rev-vdW-DF2 run on bare Si(100), with buckled dimers (p(2×2)), band of the rock of CH3 bonded to N (mixed with the rock of CH3 bonded to C; rock of CH2 bonded to C and N; the higher in wavenumber of 2 such; 3 modes per cell) at the reacting site after the step Hf(NEtMe)4 → Hf(NEtMe)3* + NEtMe*, 1.2 nm² cell (remark: the product may have lower forms) finished: harmonic wavenumber (intensity-weighted mean) = 1186 cm-1
ωB97M-V//ωB97X-D3(BJ) run on gas-phase dissociative ionization e⁻ + MgMeCl → MgMe + Cl⁺ + 2 e⁻ (remark: not checked against measurements) finished: thermochemical threshold energy at 0 K = 17.95 eV
r2SCAN+rVV10//rev-vdW-DF2 run on BN on the Al/Rh-terminated (110) surface of RhAl (remark: the same calculation in rev-vdW-DF2 missed its lab check) finished: formation energy (against BH3(g), NH3(g) and H2(g)) = -0.61 eV
r2SCAN+rVV10 on rescaled r2SCAN geometries run on NTi2 [P4_2/mnm], O interstitial defect, most stable site, O next to 6 Ti and 2 N, O taken from H2O with release of H2 (remark: not checked against measurements) finished: solution energy (without zero-point energy) = -1.98 eV, solution energy (with zero-point energy from r2SCAN) = -2.20 eV
DFT (r2SCAN) run on amorphous InGaZnO4 with a low mass density of 5.24 g cm⁻³, H atom (neighbours Ga at 1.60 Å (which has 3 O), Zn at 1.93 Å (3 O); nearest O at 2.69 and 2.72 Å) at an O vacancy holding two H (charge +1; as two H on metals; the missing O was bonded to 2 Ga and 2 Zn; nearest metals Ga at 1.8 Å, Zn at 2.1 Å, Ga at 2.7 Å, Zn at 3.0 Å and Zn at 3.6 Å) (remark: a learned potential made the glass; the structure isn't a minimum in HSE06; this form is never the stable one in HSE06) finished: net s spin on the atom (in its PAW sphere) = 0.002 electrons
r2SCAN + Boltzmann transport with a constant mean free path run on Lu7Te [Cmcm], r2SCAN structure, axes a < b < c (remark: not checked against measurements; a lower, magnetic state may exist) finished: transverse orbital magnetoresistance Δρ/ρ (averaged over three axes, with field times mean free path at 100 T nm) = 1.7 %, transverse orbital magnetoresistance Δρ/ρ (averaged over three axes, with field times mean free path at 1000 T nm) = 55 %, longitudinal orbital magnetoresistance Δρ/ρ (averaged over three axes, with field times mean free path at 100 T nm) = 0.51 %, longitudinal orbital magnetoresistance Δρ/ρ (averaged over three axes, with field times mean free path at 1000 T nm) = 8.4 %
transition-state theory on r2SCAN+rVV10 run on clean W(110) surface, reaction Mo(NtBu)2(NMe2)2 → Mo(NtBu)(NMe2)2* + NtBu* (Mo(NtBu)2(NMe2)2 = bis(tert-butylimido)bis(dimethylamido)molybdenum) at a full inhibitor layer of butylphosphonic acid (bound by BuPO3H2 → PC4H10O3* + ½ H2; 5.4 per nm²), less one molecule per cell,, 1.48 nm² cell, gas at 10 Pa (remark: not checked against measurements; a surface atom is drawn up, over an unknown barrier; from a constrained structure, not a true saddle; the reference layer relaxed to a lower form; the top may be a constrained point on the way into the layer; with estimated vibrations) finished: log10 of the prefactor of the reaction from the adsorbed state in s⁻¹ (250 °C) = 9.3, log10 of the rate constant of the reaction from the adsorbed state in s⁻¹ (250 °C) = -82.7
ωB97M-V/SMD//B3LYP-D4 run on Si-O bond breaking by OH⁻(aq) in SiO2 modeled as a SiF3-OSi(OH)2F cluster, 3 further explicit waters, etchant at 1 mol/L, associative path (remark: this method missed its lab check) finished: Gibbs energy of the reactant complex relative to the separated reactants (25 °C) = -33.5 kJ/mol, Gibbs energy of the first intermediate relative to the separated reactants (adduct, 25 °C) = -37.5 kJ/mol, Gibbs energy of the second transition state relative to the separated reactants (2 H transfers, 25 °C) = -37.0 kJ/mol, Gibbs energy of the second intermediate relative to the separated reactants (adduct, 25 °C) = -98.0 kJ/mol, Gibbs energy of the third transition state relative to the separated reactants (Si-O forms, 25 °C) = -59.6 kJ/mol, Gibbs energy of the third intermediate relative to the separated reactants (adduct, 25 °C) = -69.9 kJ/mol
PBE0-D3(BJ)/SMD//B3LYP-D4 run on breaking of the Sc-O bond in a cluster model of Sc2O3, Sc(OH)2(H2O)-OSc(OH)2(H2O), on reaction with F⁻ in the aqueous phase, 3 further explicit waters, etchant at 1 mol/L, a path on which the metal first binds the new group (remark: this method missed its lab check; the metal has fewer neighbors than in many solids, so may react far more easily than its film; the metal may hold too few waters; ωB97M-V's barriers on metals are below measured ones; forms with a further bridge, which can be much lower, were left out) finished: Gibbs energy barrier at 25 °C (largest rise from the reactants or any minimum reached first) = 39.1 kJ/mol, log10 of the Eyring rate per bond in s⁻¹ (25 °C, 1 mol/L of etchant) = 5.9
DFT (PBEsol) run on 180° domain boundary on (21-30) in wurtzite GaN, an IDB* with a kink every 2½ cells, whose step moves those kinks, at -2% biaxial strain across the polar axis (remark: not checked against measurements) finished: wall energy = 409.5 mJ/m², barrier for the whole wall to move one step = 237.3 mJ/m², change in polarization across the wall = 284.2 μC/cm²
HISS run on AlN, C interstitial defect, net spin 1 μB at charge -1 and 0 μB at charge -2, in a metastable form at charge -1 (remark: such values missed their lab check) finished: relaxation energy (charge -1, from the geometry of charge -2) = 1.03 eV, Huang Rhys factor (charge -1, from the geometry of charge -2) = 14, effective phonon energy (charge -1, along the -1/-2 configuration coordinate) = 66 meV, relaxation energy (charge -2, from the geometry of charge -1) = 1.04 eV, Huang Rhys factor (charge -2, from the geometry of charge -1) = 15, effective phonon energy (charge -2, along the -1/-2 configuration coordinate) = 66 meV
r2SCAN+rVV10 on rescaled rev-vdW-DF2 geometries run on P substituting for one Si atom at a depth of 2.7 Å in Si-terminated IrSi(011), axes b < a < c (remark: the same calculation in rev-vdW-DF2 missed its lab check on pure metals) finished: substitution energy (P taken from gaseous PH3 minus 3/2 H2, Si returned to solid Si) = 0.29 eV, segregation energy (from the like site 4.5 Å deep, negative if this site is favored) = 0.12 eV